Calculations on Pt2GeSi (Pmc21, orthorhombic) with DFT-LDA (remark: doubtful: it includes the strain energy of another functional's geometry) yield a formation energy per atom of -0.61 eV per atom.

With PBE0@PBE, we obtain for a two-dimensional (2D) nanosheet of lead selenite (-0.75% in-plane biaxial strain) a calculated electronic band gap of 5.69 eV.

Calculations on titanium dioxide (Fd-3m, cubic) (+1.5% isotropic strain within the (001) plane) with PBE+U yield a strain energy of 1.960 meV atom⁻¹ and an avg. in-plane stress (+ = tension) of 0.831 GPa.

Calculations on In3AsSb2 (I-4m2) with DFT (PBEsol) yield a lowest optical phonon frequency at Γ (imaginary shown as negative) of 35.53 cm-1.

With PET-OMat-S (machine-learned potential), we obtain for FeMnBa2O6 (P4/mmm, tetragonal) a cell volume per atom of 13.0 A^3/atom.

Calculations on Zr4S2Se3Te3 (P3m1, trigonal) with r²SCAN+rVV10 yield a mass density of 5.372 g/cm³, a mean nearest-neighbour distance of 2.717 Å, a length of lattice vector a of 3.746 Å, a unit-cell parameter c of 26.67 Å and a mean distance between the Zr site and its first-shell neighbors of 2.733 Å.

Calculations on Al4CuNi (P4/mmm, tetragonal) with MACE-MPA-0 (machine-learned potential) yield an elastic stiffness coefficient c44 of 46.61 GPa.

With DFT-LDA, we obtain for Mo4S5Se3 (P3m1, trigonal) (+1% isotropic strain within the (0001) plane) (remark: doubtful: the gap is so narrow that the bands may be inverted) a CBM effective mass of 0.62 m₀.

Calculations on Sn4S2SeTe (Pm, monoclinic) with optB88-vdW yield a formation energy per atom of -0.48 eV per atom.

Calculations on In3AlSb3As (Pm) (+3.6% uniaxial strain along [010]) with DFT (PBE) yield a strain energy of 6.528 meV atom⁻¹ and a uniaxial stress σ (positive in tension) of 1.742 GPa.

Calculations on SnGeTe4 (P-3m1) with rVV10 yield a lowest optical phonon frequency at Γ (imaginary shown as negative) of 40.18 cm-1.

With DFT (PBEsol), we obtain for PdSeS (P21/c, monoclinic) (+2.25% shear, axes [010] and [100]) (remark: doubtful) a longest S–X distance (X = first-shell neighbor) of 2.340 Å.

With DFT (PBE), we obtain for NiCoB2 (P21/m, monoclinic) (-0.8% uniaxial deformation along [001]) (remark: doubtful: the average over energy may be far from the value at the Fermi level itself, and can even change the other way) a DOS within ~0.2 eV of E_F of 0.463 states/eV per atom.

Calculations on V6BC3 (Amm2, orthorhombic) with r2SCAN meta-GGA yield a mass density of 6.320 g/cm³, a mean nearest-neighbour distance of 2.086 Å, a length of lattice vector a of 2.973 Å, a lattice constant b of 8.029 Å, a unit-cell parameter c of 7.759 Å and a mean distance between the V site and its first-shell neighbors of 2.308 Å.

With PBE0@PBE, we obtain for Al3PAsSb (P3m1, trigonal) a calculated electronic band gap of 1.77 eV.

Calculations on Zr2LaKO6 (Fm-3m, cubic) with DFT (PBE) yield a total-energy difference E − E_Pmma of 126.4 meV atom⁻¹.

With DFT (PBEsol), we obtain for Ga2Nb3 (P4/mbm, tetragonal) a DOS within ~0.2 eV of E_F of 0.395 states/eV per atom.

Calculations on Ga3Sc2YN6 (Cm, monoclinic) with PET-OMat-S (machine-learned potential) yield a lowest optical phonon frequency at Γ (imaginary shown as negative) of 37.93 cm-1.

Calculations on GaInAsBi (P3m1) with DFT-LDA yield a formation energy per atom of -0.06 eV per atom.

Calculations on Al2NP (P3m1) (-4.5% biaxial strain in the (0001) plane) with optB88-vdW yield a cell volume per atom of 14.2 A^3/atom.

Calculations on ZnHg2Pd (Pmm2, orthorhombic) with MACE-MPA-0 (machine-learned potential) yield a cell volume per atom of 18.9 A^3/atom.

With PBE+U, we obtain for V2PbCaO6 (Amm2, orthorhombic) a cell volume per atom of 13.4 A^3/atom.

Calculations on SnNi4Lu (F-43m, cubic) (-0.5% isotropic strain within the (001) plane) with DFT (PBEsol) yield a DOS within ~0.2 eV of E_F of 0.840 states/eV per atom, a strain energy of 0.443 meV atom⁻¹ and an avg. in-plane stress (+ = tension) of -1.005 GPa.

With DFT (PBE), we obtain for VW2Ti3N6 (Amm2, orthorhombic) (at 4 GPa) a DOS within ~0.4 eV of E_F of 0.418 states/eV per atom.